Formula & Space group & Theory & Result \\
\hline
Mg6CaSr2 & P6/mmm & r2SCAN & first-neighbor distance r(Mg–Mg) 3.08 angstrom; minimum Ca–Mg interatomic distance 3.60 angstrom; minimum Sr–Mg interatomic distance 3.66 angstrom \\
Na2CeCl6 & R-3 & r²SCAN+rVV10 & minimum Ce–Cl interatomic distance 2.63 angstrom; minimum Na–Cl interatomic distance 2.79 angstrom \\
Zn2Na2S3 & C2/c & r2SCAN & minimum Zn–S interatomic distance 2.32 angstrom; minimum Na–S interatomic distance 2.72 angstrom \\
ScCaKBr6 & P-31c & r²SCAN+rVV10 & minimum Sc–Br interatomic distance 2.66 angstrom; minimum Ca–Br interatomic distance 2.87 angstrom; minimum K–Br interatomic distance 3.22 angstrom \\
Hf2UCa3N6 & C2/m & r2SCAN & minimum Hf–N interatomic distance 2.26 angstrom; minimum U–N interatomic distance 2.28 angstrom; minimum Ca–N interatomic distance 2.49 angstrom \\
Zn2AgFe & P4/mmm & r2SCAN & minimum Fe–Zn interatomic distance 2.62 angstrom; first-neighbor distance r(Ag–Ag) 2.71 angstrom \\
MgZr2Co3 & P4/mmm & r2SCAN & minimum Zr–Co interatomic distance 2.68 angstrom; minimum Mg–Co interatomic distance 2.77 angstrom \\
RhCaGe3 & Cmmm & r2SCAN & minimum Rh–Ge interatomic distance 2.39 angstrom; first-neighbor distance r(Ge–Ge) 2.45 angstrom; minimum Ca–Ge interatomic distance 3.18 angstrom \\
C14H14N2O3 & P-1 & r²SCAN+rVV10 & minimum H–N interatomic distance 1.01 angstrom; minimum C–H interatomic distance 1.08 angstrom; minimum C–O interatomic distance 1.22 angstrom; first-neighbor distance r(C–C) 1.35 angstrom; minimum C–N interatomic distance 1.37 angstrom \\
C12H16N2O2S & P-1 & r²SCAN+rVV10 & minimum H–N interatomic distance 1.03 angstrom; minimum C–H interatomic distance 1.08 angstrom; minimum C–N interatomic distance 1.28 angstrom; first-neighbor distance r(C–C) 1.39 angstrom; minimum O–S interatomic distance 1.43 angstrom \\
Fe3O16P2 & P-1 & r²SCAN+U+rVV10 & first-neighbor distance r(O–O) 1.21 angstrom; minimum P–O interatomic distance 1.53 angstrom; minimum Fe–O interatomic distance 1.95 angstrom \\
RuRb4O5 & C2 & r2SCAN & minimum Ru–O interatomic distance 1.79 angstrom; minimum Rb–O interatomic distance 2.67 angstrom \\
In4Zn3MgLa2 & P-4m2 & r2SCAN & minimum Zn–In interatomic distance 2.58 angstrom; minimum Mg–In interatomic distance 2.79 angstrom; minimum La–Zn interatomic distance 3.41 angstrom \\
PuURb2S4 & P2/m & r²SCAN+rVV10 & minimum U–S interatomic distance 2.81 angstrom; minimum Pu–S interatomic distance 2.83 angstrom; minimum Rb–S interatomic distance 3.31 angstrom \\
Al4ZnIr5 & P4/mmm & r2SCAN & minimum Ir–Al interatomic distance 2.54 angstrom; minimum Ir–Zn interatomic distance 2.62 angstrom \\
V10Si6P & P-31m & r2SCAN & minimum V–P interatomic distance 2.26 angstrom; first-neighbor distance r(V–V) 2.43 angstrom; minimum V–Si interatomic distance 2.49 angstrom \\